Calculated properties

HSE06 on r²SCAN geometries gives an H atom (neighbours Ga at 1.72 Å (which has 3 O), Ga at 1.72 Å (3 O), In at 2.43 Å (4 O); nearest O at 2.64 and 2.73 Å) at an O vacancy holding one H (charge +1; as H on metal; the missing O was bonded to 1 In and 2 Ga; nearest metals Ga at 1.8 Å, Ga at 1.8 Å, In at 2.2 Å, Zn at 3.4 Å and In at 3.4 Å) in low-density non-crystalline InGaZnO$_{4}$ (mass density 5.53 g/cm³) (remark: such values missed their lab check, which had only other elements; a learned potential made the glass) a C_Q(²H) of 0.079 MHz and an EFG asymmetry parameter η of 0.33.